Nb2WTaO8 (Pmmm, orthorhombic); PBEsol; volume 11.5 Å³/atom
Mg2Pd (P6222); MACE-MPA-0 (machine-learned potential); elastic constant C44 16.02 GPa; Poisson's ratio (Hill average) 0.331; longitudinal speed of sound in a polycrystal 4.683 km/s; transverse speed of sound in a polycrystal 2.355 km/s; elastic Debye temperature 293.1 K
MgZnAsCl (P3m1, trigonal), at 3 GPa; r2SCAN; lattice constant a 4.569 Å; lattice constant c 4.911 Å; density 3.741 g/cm³; mean distance to the nearest neighbour 2.454 Å; shortest distance from Zn to its first shell of neighbours 2.455 Å; longest distance from Zn to its first shell of neighbours 2.455 Å
SrCaHf2O6 (I-42m), on the lattice of SrCaTi2O6; r2SCAN (remark: doubtful); hole mass (harmonic mean over directions) 0.867 m_e